Simulation summary

formula  space group  system  functional  remark  result
o-hafnium dioxide  Pca2₁  interstitial boron diffusion, path: the lowest for long-range travel along one line, charge -1  r2SCAN  not checked against measurements  migration energy barrier 1.21 eV
cubic boron nitride (BN)  F-43m  interstitial fluorine diffusion, path: the lowest for long-range travel, charge +1  HSE06  depends on the cell's size; not checked against measurements  migration energy barrier 1.85 eV; migration volume (positive if pressure raises the barrier) 2.6 Å³; biaxial strain sensitivity of the activation energy for migration, (001) plane, tension positive, signed minimum over orientations -146 meV/%; highest slope of migration energy vs. tensile biaxial strain in the (001) plane among hop orientations -9 meV/%; min. dE_m/dε over orientations (uniaxial stress ∥ [110], tensile ε > 0) -182 meV/%; highest change in migration barrier per unit tensile strain over all orientations, uniaxial stress along [110] 174 meV/%
Ni adatom on Ni-terminated δ-Ni2Si(100)  -  most stable termination, unreconstructed  PBEsol  the same calculation in r2SCAN missed its lab check on pure metals' adatoms  E_m∥, migration barrier in the [010] direction 1.15 eV; activation energy for diffusion along [010] (formation + migration), stoichiometric crystal at 300 °C 1.59 eV; E_TS − E(lowest metastable state) on the migration path along [010] 0.61 eV
hexagonal tantalum mononitride (TaN)  P-6m2  vacancy-mediated silicon diffusion, N-site substitutional–vacancy pair, vacancy also on the N site  HSE06 on r2SCAN geometries  not checked against measurements; a hybrid on so coarse a k-mesh is unreliable in a metal; activation energies built on it missed their lab check  activation energy for migration within the (001) plane 4.93 eV
diffusion of the Si vacancy along the Σ5 (310)[001] symmetric tilt grain boundary in fluorite NiSi2  -  -  r2SCAN  not checked against measurements  barrier height for diffusive migration along [001] 1.06 eV; barrier height for diffusive migration along [1-30] 0.91 eV; lowest-direction migration energy relative to bulk -0.48 eV; migration barrier in the easiest direction minus the bulk's, plus the segregation energy -0.13 eV
diffusion of the As interstitial or interstitialcy along the Σ13 (510)[001] symmetric tilt grain boundary in diamond-cubic Si  -  charge state of the defect: 0  PBEsol  not checked against measurements  barrier height for diffusive migration along [001] 1.13 eV; barrier height for diffusive migration along [1-50] 1.04 eV; lowest-direction migration energy relative to bulk 0.80 eV; migration barrier in the easiest direction minus the bulk's, plus the segregation energy -1.08 eV
trigonal niobium subnitride (Nb₂N)  P-31m  vacancy-mediated copper diffusion, Nb-site substitutional–vacancy pair, vacancy also on the Nb site  r2SCAN  not checked against measurements; activation energies built on it missed their lab check  activation energy for migration within the (001) plane 2.80 eV; upper bound on the migration barrier for three-dimensional diffusion 3.15 eV; peak energy of the highest impurity–vacancy exchange step, measured from the most strongly bound impurity–vacancy pair 2.80 eV
cubic titanium mononitride (TiN)  Fm-3m  vacancy-mediated copper diffusion, Ti-site substitutional–vacancy pair, vacancy also on the Ti site  optB86b-vdW on r2SCAN geometries  not checked against measurements; activation energies built on it missed their lab check  barrier to long-range 3D migration 2.94 eV; peak energy of the highest impurity–vacancy exchange step, measured from the most strongly bound impurity–vacancy pair 0.29 eV